freestanding (210)-oriented antipolar Pbca ZrO2 thin film with a thickness of 7 cation layers, hkl relative to a 10.1 Å × 5.3 Å × 5.1 Å cell, unpassivated; r²SCAN+rVV10 (remark: not checked against measurements); mean bond length in cation layer 7 (counted from the face with the higher vacuum level): 2.076 Å
freestanding (101)-oriented Hf0.5Zr0.5O2 thin film 8 cation layers thick, cut from the ferroelectric orthorhombic Pca2_1 phase, polar axis along c, alternating Hf and Zr planes, 1 H2O adsorbed per 37 Å² surface cell on each side; r²SCAN+rVV10 (remark: not checked against measurements; it may have no barrier to the lower form; only metastable); mean bond length in cation layer 7 (counted from the polarization's positive face): 2.113 Å; mean bond length in cation layer 8 (counted from the polarization's positive face): 2.082 Å